Calculated properties

- MgZn2C3N6 (No. 12): PET-MAD-S 1.6 (machine-learned potential) enthalpy of formation -0.38 eV atom⁻¹